Simulation summary

r2SCAN+rVV10 run on Hf2N (dihafnium nitride) (space group Pnnm), (111) slab finished: work function = 4.1 eV
r2SCAN+rVV10 run on BaIn2P2 (space group P63/mmc) finished: magnetization M = 0.0 μB/atom
DFT (r2SCAN) run on As2In2Sr(10-10) surface (space group P63/mmc) finished: Ead (intact CH4, r2SCAN) = -0.15 eV
r2SCAN, against HSE06's band edges run on Al2GeTe (space group I-42d), point defect Mn_Al finished: EA − EV = 0.71 eV, distance of the deepest charge transition level from the closer band edge = 0.71 eV